Q: What does LDA give for Y2SSe2 (space group C2/m)?
A: The computed band gap is 0.93 eV.